First-principles data

adsorbed CH$_3$NHCHCH$_2$ on Co(0001) by RPBE//rev-vdW-DF2 (remark: the same calculation in rev-vdW-DF2 missed its lab check) → ΔE$_{ads}$ (negative for stable adsorption) -0.11 eV, formation energy relative to CH$_4$(g), NH$_3$(g) and H$_2$(g) 3.92 eV
AlMe2Cl adsorbed on hydroxylated monoclinic HfO2(-111), with 2.3 terminal OH, 2.3 bridging OH and 2.3 H2O per nm², adsorbed without dissociation, 0.76/nm² by r²SCAN+rVV10 (remark: not checked against measurements; a bond of the surface opens) → E$_{ads}$ (vs. ½ [AlMe2Cl]2) -1.54 eV